Crystal	Space group	System	Method	Remark	Result
MgPt2In (100)	I4/mmm	4.2 Å film	r2SCAN	doubtful	density of states within about 0.2 eV of the Fermi energy 0.377 states/eV per atom
Ba2RhNi2 (11-20)	R-3m	8.5 Å film	PBEsol	-	density of states within about 0.2 eV of the Fermi energy 1.144 states/eV per atom
Pt5NiGeSi2	I-4m2	-	HSE06	-	density of states within about 0.2 eV of the Fermi energy 0.236 states/eV per atom
La2PdGa	P4/mmm	-	LDA	doubtful	density of states within about 0.2 eV of the Fermi energy 0.670 states/eV per atom
EuGa (001)	C2/m	10.5 Å film	HISS	-	density of states within about 0.2 eV of the Fermi energy 0.493 states/eV per atom; spin polarization P close to the Fermi level -12.03 %; maximum local spin moment 7.028 μB
NbPd8	-	(100) surface slab, about 8 Å thick ({110} on the underlying cubic axes)	HSE06	-	density of states within about 0.2 eV of the Fermi energy 0.608 states/eV per atom
Fe5AlSi4	P4/mmm	-	r2SCAN	-	density of states within about 0.2 eV of the Fermi energy 0.228 states/eV per atom
Ti6N2O (10-10)	P-31m	17.8 Å film	r2SCAN	-	density of states within about 0.2 eV of the Fermi energy 0.658 states/eV per atom